When a 2D form of hexagonal WSTe (space group P6_3mc, #186) (3 layers thick) is calculated with PBE+D3(BJ) (remark: doubtful), the WF is 3.0 eV.

When a 2D form of GeSSe is calculated with GGA-PBEsol (remark: doubtful), the ionization potential (IP) is 5.7 eV.

When orthorhombic Sc4AlInN6 (space group Cmmm, #65) is calculated with GGA-PBE, the compression modulus is 194 GPa.

When a (100)-oriented tetragonal LaOCl surface (space group P4/nmm, #129) (thickness t = 12.4 Å) is calculated with GGA-PBE, the CBM depth below vacuum is 1.7 eV.

We ran r²SCAN on a (111)-oriented vacancy-ordered double perovskite Cs2SnI6 surface (thickness t = 13.3 Å) (remark: doubtful: it includes the strain energy of another functional's geometry) and found that its surface energy per unit area is 0.1 J m-2.

When monoclinic YSc2Al3N6 (space group P2/m, #10) is calculated with LDA (remark: doubtful: it includes the strain energy of another functional's geometry), the formation enthalpy is -1.7 eV atom⁻¹.

When a neutral missing yttrium atom (v_Y) in cubic Y3Au3Sb4 (space group I-43d, #220) (40-atom supercell, referenced to the pure elements) is calculated with PET-OMat-S+D3(BJ) (machine-learned potential), the formation energy E_f is 3.8 eV.

When a (010)-oriented FeB-type TiSi surface (thickness t = 5.4 Å) is calculated with GGA-PBE, the near-Fermi-level density of states (DOS, window half-width ≈ 0.2 eV) is 0.600 states/eV per atom.

When orthorhombic InBAsP (space group I2_12_12_1, #24) is calculated with PBEsol+D3 (remark: doubtful: the gap is so narrow that the bands may be crossed or inverted), the calculated band gap is 0.1 eV.

We ran B3LYP on YScInN3 (space group Amm2) and found that its calculated band gap is 2.3 eV.

When hexagonal SiC (space group P6_3/mmc, #194) is calculated with GGA-PBE, the lattice parameter along the a axis is 2.872 angstrom and the c-axis length is 4.755 angstrom.

We ran MACE-MPA-0 (machine-learned potential) on orthorhombic Mg12Co5Ni (space group C222, #21) and found that its Voigt–Reuss–Hill shear modulus is 24.83 GPa, its Young's modulus (Voigt–Reuss–Hill average) is 65.91 GPa, its max. Γ phonon freq. (computed cell) is 278.5 1/cm and its ΔE_mix vs. P6222 Mg2Ni and P6222 Mg2Co is 3.096 meV atom⁻¹.